Computed values

monoclinic Hf8SrC2N8 [P2/c] by r²SCAN → volume 13.4 Å³/atom
orthorhombic Mg2ScAlO5 (magnesium scandium aluminum oxide) [Cmcm] by r²SCAN → volume 9.4 Å³/atom
zinc-blende GeSi [F-43m] by r²SCAN+rVV10 → volume 21.2 Å³/atom
tetragonal Sr2Ba2NaSiS4 [I-4] by r²SCAN → volume 29.3 Å³/atom